DFT results

parawollastonite (calcium metasilicate) was studied in DFT-r2SCAN, where its rms displacement of O along the a axis at 298 K equals 0.096 Å, its RMS atomic displacement (O, b axis, 298 K) equals 0.089 Å and its rms thermal displacement of O atoms parallel to c at 298 K equals 0.091 Å.
Within DFT-r2SCAN, InPO4·2H2O (P21/c) is found to have an rms displacement of In along the a axis at 298 K of 0.082 Å, an RMS atomic displacement (In, b axis, 298 K) of 0.080 Å, an rms thermal displacement of In atoms parallel to c at 298 K of 0.088 Å, an rms displacement of H along the a axis at 298 K of 0.153 Å, an RMS atomic displacement (H, b axis, 298 K) of 0.176 Å and an rms thermal displacement of H atoms parallel to c at 298 K of 0.182 Å.
Within r²SCAN+rVV10, Mo<sub>2</sub>CrSe<sub>2</sub>S<sub>4</sub> (R3m) is found to have an rms thermal displacement of Cr atoms parallel to c at 298 K of 0.092 Å, a root-mean-square displacement of chromium perpendicular to the c axis at 298 K of 0.075 Å, an rms thermal displacement of Mo atoms parallel to c at 298 K of 0.079 Å, a root-mean-square displacement of molybdenum perpendicular to the c axis at 298 K of 0.059 Å, an rms thermal displacement of Se atoms parallel to c at 298 K of 0.092 Å and a root-mean-square displacement of selenium perpendicular to the c axis at 298 K of 0.083 Å.
lithium indium diphosphate (P2<sub>1</sub>) was studied in DFT-r2SCAN, where its rms displacement of P along the a axis at 298 K equals 0.075 Å, its RMS atomic displacement (P, b axis, 298 K) equals 0.077 Å, its rms thermal displacement of P atoms parallel to c at 298 K equals 0.074 Å, its rms displacement of O along the a axis at 298 K equals 0.104 Å, its RMS atomic displacement (O, b axis, 298 K) equals 0.097 Å and its rms thermal displacement of O atoms parallel to c at 298 K equals 0.107 Å.
InNbTe<sub>2</sub>O<sub>8</sub> (Pca2<sub>1</sub>) was studied in DFT-r2SCAN, where its rms displacement of Te along the a axis at 298 K equals 0.079 Å, its RMS atomic displacement (Te, b axis, 298 K) equals 0.076 Å, its rms thermal displacement of Te atoms parallel to c at 298 K equals 0.080 Å, its rms displacement of O along the a axis at 298 K equals 0.097 Å, its RMS atomic displacement (O, b axis, 298 K) equals 0.103 Å and its rms thermal displacement of O atoms parallel to c at 298 K equals 0.103 Å.
Within DFT-r2SCAN, Hf<sub>3</sub>Rb<sub>2</sub>OF<sub>12</sub> (R-3m) is found to have an rms thermal displacement of Rb atoms parallel to c at 298 K of 0.148 Å, a root-mean-square displacement of rubidium perpendicular to the c axis at 298 K of 0.135 Å, an rms thermal displacement of Hf atoms parallel to c at 298 K of 0.077 Å, a root-mean-square displacement of hafnium perpendicular to the c axis at 298 K of 0.063 Å, an rms thermal displacement of O atoms parallel to c at 298 K of 0.101 Å and a root-mean-square displacement of oxygen perpendicular to the c axis at 298 K of 0.067 Å.
Within DFT-r2SCAN, W<sub>2</sub>CuYO<sub>8</sub> (P2/c) is found to have an rms displacement of Y along the a axis at 298 K of 0.102 Å, an RMS atomic displacement (Y, b axis, 298 K) of 0.098 Å, an rms thermal displacement of Y atoms parallel to c at 298 K of 0.085 Å, an rms displacement of Cu along the a axis at 298 K of 0.095 Å, an RMS atomic displacement (Cu, b axis, 298 K) of 0.163 Å and an rms thermal displacement of Cu atoms parallel to c at 298 K of 0.104 Å.
MnMgO<sub>2</sub> (R-3m) was studied in r²SCAN+U, where its rms thermal displacement of Mg atoms parallel to c at 298 K equals 0.068 Å, its root-mean-square displacement of magnesium perpendicular to the c axis at 298 K equals 0.068 Å, its rms thermal displacement of Mn atoms parallel to c at 298 K equals 0.070 Å, its root-mean-square displacement of manganese perpendicular to the c axis at 298 K equals 0.072 Å, its rms thermal displacement of O atoms parallel to c at 298 K equals 0.070 Å and its root-mean-square displacement of oxygen perpendicular to the c axis at 298 K equals 0.070 Å.